We ran PBEsol on Bi<sub>2</sub>Sb<sub>2</sub>Se<sub>3</sub>Te<sub>3</sub> (space group C2/m) (remark: doubtful: it includes the strain energy of another functional's geometry) and found that its mixing energy relative to Sb<sub>4</sub>Se<sub>3</sub>Te<sub>3</sub> and Bi<sub>4</sub>Se<sub>3</sub>Te<sub>3</sub> in the C2/m structure is -1.428 meV per atom.